Calculated properties

When an O atom (bonded to 1 In, 1 Ga and 1 Zn; 3.28 Å from the defect) at an O vacancy (charge +2; the missing O was bonded to 3 In and 1 Zn; nearest metals In at 2.1 Å, Zn at 2.2 Å, In at 2.4 Å, In at 2.9 Å and Ga at 3.0 Å) in amorphous InGaZnO4 is calculated with r2SCAN meta-GGA (remark: such values missed their lab check; a learned potential made the glass), the ¹⁷O NMR quadrupolar coupling parameter C_Q is 5.17 MHz and the EFG asymmetry parameter η is 0.24.